Simulation summary

formula	space group	theory	cohesive energy [eV atom⁻¹]
Cs2CdGe3Se8	P212121, no. 19	r2SCAN+rVV10	3.37